Calculated properties

* bare Mo(110), ordered monolayer of the phosphonic acid C18H39O3P (R-PO(OH)2 → RPO3* + H2, R = octadecyl), 4.09 molecules per nm², 2 per cell: optB88-vdW on rev-vdW-DF2 geometries (remark: not checked against measurements; noisy by about 0.05 eV) work function of the surface without the monolayer 4.85 eV
* the gas-phase dissociation Ta(NtBu)Cl3 → Ta(NtBu)Cl2 + Cl: ωB97M-V//ωB97X-D3(BJ) (remark: not checked against measurements) 0 K bond dissociation energy 4.89 eV
* CCH₂CH₂CCCHCHC* dissociation into CCH₂CH₂C* and CCHCHC* on O-precovered Ir(111) (5.8 O/nm²), simulation cell of 1.03 nm² in the surface plane: harmonic transition-state theory on r²SCAN+rVV10//rev-vdW-DF2 (remark: the same calculation in rev-vdW-DF2 missed its lab check on clean surfaces' barriers; the barrier may be too high, as the path starts above the reactants' lowest state; the layer rearranges into a higher form than its reference, and a lower one may exist) log10 of the reverse rate constant in s⁻¹ at 300 °C, per site at unit coverages -2.9
* tetragonal (P42/nmc) Hf0.5Zr0.5O2 with Ba on 3.12% of the cation sites and compensating vacancies on 1.56% of the O sites, clamped to the polar phase's (001) plane at +1% biaxial strain, in its own lowest orientation, one quasi-random Zr16Hf15BaO63 cell: DFT-r2SCAN (remark: the same calculation in r2SCAN+rVV10 missed its lab check; the tetragonal cell is distorted, and is tetragonal only on average) mean strain-clamped static permittivity, electronic plus ionic 34.9, out-of-plane static permittivity at fixed strain, fourfold axis in plane 43.3, smallest principal component of the clamped static dielectric tensor 22.8, intermediate principal static κ at fixed strain 35.3, highest principal component of the static clamped-strain permittivity 46.7
* hydroxylated (0001) surface of α-Al₂O₃ with a bridging OH density of 15.3 nm⁻², Al atom (bonded to 3 O and Al of the surface) of the adsorbed product of the step O-H* + (O)2AlCl* → (O)3Al* + HCl (earlier: AlCl3 monomer binds at O-H and loses Cl as HCl, then the grafted group loses Cl as HCl to another O-H), surface coverage 0.73 nm⁻²: PBEsol ΔSCF on r²SCAN+rVV10 geometries (remark: its lab check passed, but had no case like this; the product may have lower forms) ΔBE(Al 2p3/2) vs. the substrate peak -0.05 eV
* O₂ on 1 ML fcc-site H preadsorbed on Co(0001), not dissociated, surface concentration 1.19E14 cm-2: r²SCAN+rVV10 (remark: at best metastable, as a reacted form is lower in r2SCAN+rVV10) adsorption-induced deformation energy of the surface 0.00 eV, deformation energy of the adsorbate 0.00 eV, E_int between the deformed adsorbate and surface -0.12 eV, nonlocal dispersion contribution to the adsorption energy -0.09 eV, ΔE_ZPE on adsorption 0.01 eV, highest harmonic vibrational frequency of the adsorbate 1595 cm^-1
* 4H-silicon carbide (space group P6₃mc, no. 186), Cu_Si defect, 4H structure, hexagonal Si lattice site, charge-neutral, spin moment 3 μB, orientation-averaged: PBEsol (partly with r²SCAN force constants) + T-matrix and Boltzmann transport (remark: the same calculation in r2SCAN missed its lab check; leaves out scattering by the defect's spin or reorientation; rough, as it's largely extrapolated to long waves; from a small supercell, whose images affect the defect strongly) lattice thermal conductivity (LTC) with 1 × 10^21 defects/cm^3 at T = 300 K 79.5 W/m·K
* low-density amorphous InGaZnO₄ (5.24 g/cm³), In atom (bonded to 5 O; 2.85 Å from the defect) at interstitial H (charge -1; as H on metal; nearest metals In at 1.8 Å, In at 2.9 Å, Zn at 3.3 Å, In at 3.4 Å and Zn at 3.5 Å): LAK on r²SCAN geometries (remark: such values missed their lab check, which had only other elements; a learned potential made the glass; usually not the lowest form at this charge) QCC C_Q for In-115 292 MHz